Simulation summary

r²SCAN gives a neutral Ba vacancy (VBa) (14-fold site) in orthorhombic Ba<sub>5</sub>Pd<sub>2</sub>Bi [Fmmm] (32-atom cell) a mean outward shift of the defect site's first shell of neighbours of -0.059 Å and a largest shift of a host atom of 0.291 Å.

r²SCAN gives a neutral Mo vacancy (site 2 of 2) in ZrMoN2 [R-3] (48-atom cell) a mean outward shift of the defect site's first shell of neighbours of 0.117 Å.

r²SCAN predicts that a neutral Ba vacancy (VBa) in cubic Ba<sub>2</sub>ZrRuO<sub>6</sub> [Fm-3m] (30-atom cell) has a mean outward shift of the defect site's first shell of neighbours of 0.043 Å and a largest shift of a host atom of 0.116 Å.

r²SCAN gives neutral P on the Pb site (PPb) in hexagonal KPbP [P6<sub>3</sub>mc] (24-atom cell) a mean outward shift of the defect site's first shell of neighbours of -0.334 Å and a largest shift of a host atom of 0.334 Å.

r²SCAN predicts that a neutral N vacancy (VN) (site 3 of 4) in rhombohedral ordered Hf<sub>0.75</sub>Zr<sub>0.25</sub>N [R3m] (32-atom cell) has a mean outward shift of the defect site's first shell of neighbours of 0.074 Å and a largest shift of a host atom of 0.101 Å.

r²SCAN gives a neutral Nb vacancy (VNb) in tetragonal NbW<sub>2</sub>Mo<sub>5</sub> [I4/mmm] (32-atom cell) a mean outward shift of the defect site's first shell of neighbours of -0.037 Å and a largest shift of a host atom of 0.037 Å.

r2SCAN+D3(BJ) predicts that a neutral S-on-Se antisite (site 7 of 7) in Ti2Sn2SSe7 [P3m1] (36-atom cell) has a mean outward shift of the defect site's first shell of neighbours of -0.059 Å and a largest shift of a host atom of 0.059 Å.

r²SCAN gives a neutral Pt vacancy (VPt) (site 3 of 5) in tetragonal MoCrPt<sub>14</sub> [P4/mmm] (32-atom cell) a mean outward shift of the defect site's first shell of neighbours of -0.043 Å and a largest shift of a host atom of 0.090 Å.

r²SCAN gives neutral Zr on the Co site (ZrCo) (site 4 of 4) in monoclinic Zr<sub>3</sub>NbCo<sub>8</sub> [Cm] (36-atom cell) (remark: doubtful: the result may have an error that comes from the set-up or the analysis) a mean outward shift of the defect site's first shell of neighbours of 0.070 Å.

r2SCAN+D3(BJ) gives a neutral S vacancy (VS) (site 4 of 8) in trigonal Sn<sub>3</sub>Pt<sub>2</sub>S<sub>8</sub>Se<sub>2</sub> [P3m1] (60-atom cell) a mean outward shift of the defect site's first shell of neighbours of 0.034 Å and a largest shift of a host atom of 0.096 Å.

r²SCAN predicts that a neutral Ni vacancy (VNi) in rhombohedral Mg<sub>2</sub>Ni<sub>3</sub>B [R-3m] (24-atom cell) has a mean outward shift of the defect site's first shell of neighbours of -0.004 Å and a largest shift of a host atom of 0.133 Å.

HSE06 gives neutral Te on the Zn site (TeZn) (next to 3 Se and 1 Te) in rhombohedral ordered ZnSe<sub>0.5</sub>Te<sub>0.5</sub> [R3m] (28-atom cell) a mean outward shift of the defect site's first shell of neighbours of 0.281 Å and a largest shift of a host atom of 0.342 Å.

HSE06 predicts that a neutral S vacancy in Zn5S2SeTe2 [I-4m2] (30-atom cell) has a mean outward shift of the defect site's first shell of neighbours of 0.060 Å and a largest shift of a host atom of 0.787 Å.

HSE06 gives a neutral Se vacancy (VSe) (site 3 of 4) in rhombohedral PbCd<sub>5</sub>Se<sub>6</sub> [R3] (24-atom cell) a mean outward shift of the defect site's first shell of neighbours of -0.315 Å and a largest shift of a host atom of 1.099 Å.

r²SCAN predicts that a neutral C vacancy (VC) in tetragonal Ba<sub>2</sub>IrAgC [P4/mmm] (30-atom cell) has a mean outward shift of the defect site's first shell of neighbours of 0.065 Å and a largest shift of a host atom of 0.065 Å.

r²SCAN gives a neutral Se-on-S antisite in Zn4S2SeTe [Pmm2] (32-atom cell) a mean outward shift of the defect site's first shell of neighbours of 0.092 Å and a largest shift of a host atom of 0.095 Å.

r²SCAN gives neutral W on the Al site (WAl) (site 2 of 5) in trigonal ordered W<sub>0.5</sub>Mo<sub>0.5</sub>Al<sub>5</sub> [P312] (36-atom cell) a mean outward shift of the defect site's first shell of neighbours of 0.008 Å and a largest shift of a host atom of 0.043 Å.

r²SCAN predicts that a neutral Mg vacancy (VMg) (12-fold site) in hexagonal BaMg<sub>6</sub>Ga<sub>4</sub> [P-6m2] (33-atom cell) has a mean outward shift of the defect site's first shell of neighbours of -0.033 Å and a largest shift of a host atom of 0.242 Å.

r²SCAN gives a neutral Rh vacancy in YRhAu2 [P4/mmm] (32-atom cell) a mean outward shift of the defect site's first shell of neighbours of 0.013 Å and a largest shift of a host atom of 0.080 Å.

r²SCAN predicts that a neutral Al vacancy (VAl) in orthorhombic AlBP<sub>2</sub> [Pmn2<sub>1</sub>] (32-atom cell) has a mean outward shift of the defect site's first shell of neighbours of -0.216 Å and a largest shift of a host atom of 0.478 Å.

r²SCAN predicts that a neutral vanadium vacancy (Vac<sub>V</sub>) (site 2 of 4) in monoclinic Hf<sub>3</sub>V<sub>8</sub>Mo [Cm] (36-atom cell) has a mean outward shift of the defect site's first shell of neighbours of 0.014 Å and a largest shift of a host atom of 0.279 Å.

r²SCAN gives a neutral C vacancy (VC) (next to 3 Si and 1 Sn) in triclinic Sn<sub>2</sub>Si<sub>4</sub>C<sub>3</sub>Ge<sub>3</sub> [P1] (24-atom cell) a mean outward shift of the defect site's first shell of neighbours of -0.215 Å and a largest shift of a host atom of 1.076 Å.

PBEsol predicts that a neutral Sb vacancy (VSb) in trigonal ordered CaAuAs<sub>0.5</sub>Sb<sub>0.5</sub> [P3m1] (24-atom cell) has a mean outward shift of the defect site's first shell of neighbours of -0.843 Å and a largest shift of a host atom of 2.354 Å.

r²SCAN predicts that a neutral Pd vacancy (VPd) (next to 2 Ca, 8 Pd and 2 Y) in tetragonal CaYPd<sub>6</sub> [P4/mmm] (32-atom cell) has a mean outward shift of the defect site's first shell of neighbours of -0.017 Å and a largest shift of a host atom of 0.138 Å.